Simulation summary

Crystal; Space group; System; Theory; Calculated energy band gap [eV]
tetragonal MnPt6In; P4/mmm, No. 123; +5.4% [110]/[001] shear strain; WC; 0.00
trigonal ordered In0.75Ga0.25S; P3m1, No. 156; cell parameters taken from In3GaSe4; rev-vdW-DF2; 0.32
Hf2O3; C2/m; -1.5% uniaxial strain along [010]; GGA-PBEsol; 0.00
rhombohedral ordered Sn0.5Ge0.5Se0.5Te0.5; R3m, No. 160; [0001] axis strained uniaxially by +3%; HSE06 hybrid DFT; 0.26
tetragonal NiCo6Ag; P4/mmm, No. 123; pressurized to 6 GPa; PBEsol+DMFT; 0.00
monoclinic SiGe5O12; Cm, No. 8; -; HSE06 hybrid DFT; 5.51
tetragonal Ba2InSbO6; P4/mmm, No. 123; -; r2SCAN meta-GGA; 0.35
GeC; P-6m2; -; HSE06 hybrid DFT; 0.00
orthorhombic NaAg3ZrSe2S2; Cmm2, No. 35; -; DFT-LDA; 1.10
tetragonal Ba2PdLi3Ga4; P-4m2, No. 115; -; HSE12s; 0.00
AlSiO3; P-31m; +2% uniaxial strain along [1-100]; HSE06 hybrid DFT; 6.73
orthorhombic C5H7Br2N5; Pnma, No. 62; -; sX-LDA; 3.32